When a cobalt-on-iridium substitution (CoIr) in Ba-Ir-In compound BaIr2In9 in P6/mmm (1 in every 4 substituted) is calculated with HSE, the density of electronic states g(E) within roughly 0.4 eV on either side of the Fermi level is 0.186 states/eV per atom.